Calculated properties

## Al$_{3}$Li$_{2}$Mn$_{5}$ (R$\bar{3}$m, rhombohedral)
r2SCAN results
remark: the magnetic order is undecided
net magnetic moment: 0.25 μB per atom

## HfMoO$_{5}$ (Pnma, orthorhombic)
r²SCAN+rVV10 results
net magnetic moment: 0.00 μB per atom

## Ga$_{2}$MnO$_{2}$Ru$_{3}$Zr$_{6}$ (R$\bar{3}$m, rhombohedral)
r2SCAN results
net magnetic moment: 0.00 μB per atom

## CMgN$_{2}$ (C2/m, monoclinic)
r²SCAN+rVV10 results
net magnetic moment: 0.00 μB per atom

## GeO$_{6}$Ta$_{2}$ (C2/c, monoclinic)
r2SCAN results
net magnetic moment: 0.00 μB per atom

## Ir$_{2}$Sc (Cmmm, orthorhombic)
r2SCAN results
net magnetic moment: 0.00 μB per atom

## CoLiS$_{3}$Ta (P3m1, trigonal)
r²SCAN+rVV10 results
net magnetic moment: 0.00 μB per atom

## Mg2Sc2O5 (Cmcm)
r2SCAN results
net magnetic moment: 0.00 μB per atom

## La5Ni2As (P4/mmm)
r2SCAN results
net magnetic moment: 0.00 μB per atom

## NdCr2Fe2Al8 (Fmmm)
r2SCAN results
remark: 4f moments left out
net magnetic moment: 0.32 μB per atom

## Cu$_{3}$Ga$_{2}$P$_{4}$ (R$\bar{3}$m, rhombohedral)
r²SCAN+rVV10 results
net magnetic moment: 0.00 μB per atom

## AgCu$_{2}$Se$_{2}$ (P$\bar{4}$m2, tetragonal)
r²SCAN+rVV10 results
net magnetic moment: 0.00 μB per atom

## Al$_{2}$CoSe$_{4}$ (P2$_{1}$/c, monoclinic)
r²SCAN+rVV10 results
net magnetic moment: 0.00 μB per atom

## N$_{3}$Nb$_{2}$ (Fddd, orthorhombic)
r2SCAN results
net magnetic moment: 0.00 μB per atom

## Cu$_{2}$O$_{6}$RuW (P$\bar{1}$, triclinic)
r2SCAN results
net magnetic moment: 0.05 μB per atom

## B$_{2}$Co$_{3}$Hf (R$\bar{3}$m, rhombohedral)
r2SCAN results
net magnetic moment: 0.00 μB per atom

## LaP$_{3}$Y$_{2}$ (P6$_{3}$/mmc, hexagonal)
r²SCAN+rVV10 results
net magnetic moment: 0.00 μB per atom

## BiO$_{4}$Si$_{2}$ (C2, monoclinic)
r²SCAN+rVV10 results
remark: the magnetic order is undecided
net magnetic moment: 0.04 μB per atom

## orthoferrite FeO$_{3}$Tb
r2SCAN results
remark: 4f moments left out
net magnetic moment: 0.00 μB per atom

## Mg$_{2}$Si (Fm$\bar{3}$m, cubic)
r²SCAN+rVV10 results
net magnetic moment: 0.00 μB per atom

## As$_{2}$Ge$_{2}$Mg (I4$_{1}$/amd, tetragonal)
r²SCAN+rVV10 results
net magnetic moment: 0.00 μB per atom

## Li$_{5}$Mn$_{2}$O$_{8}$ (Pm, monoclinic)
r²SCAN+U results
net magnetic moment: 0.20 μB per atom

## Mn$_{4}$N$_{3}$ (Cmmm, orthorhombic)
r2SCAN results
net magnetic moment: 0.04 μB per atom

## CuHfO$_{3}$ (P$\bar{1}$, triclinic)
r2SCAN results
net magnetic moment: 0.00 μB per atom

## Bi$_{2}$CaSe$_{3}$Te (R3m, rhombohedral)
r²SCAN+rVV10 results
net magnetic moment: 0.00 μB per atom

## Mo$_{4}$O$_{27}$Tc$_{6}$ (P$\bar{3}$m1, trigonal)
r²SCAN+U results
net magnetic moment: 0.07 μB per atom

## PtSe$_{4}$Y$_{2}$ (Pbam, orthorhombic)
r²SCAN+rVV10 results
net magnetic moment: 0.00 μB per atom

## β-O$_{3}$Te
SCAN results
net magnetic moment: 0.00 μB per atom

## Sr4TaP (F-43m)
r2SCAN results
net magnetic moment: 0.09 μB per atom

## Zr6MnRu3Zn2O2 (R-3m)
r2SCAN results
net magnetic moment: 0.00 μB per atom

## Bi$_{2}$CoO$_{5}$ (P1, triclinic)
r²SCAN+U+rVV10 results
net magnetic moment: 0.00 μB per atom

## Co$_{2}$LaMg (Pmma, orthorhombic)
r2SCAN results
remark: the magnetic order is undecided
net magnetic moment: 0.76 μB per atom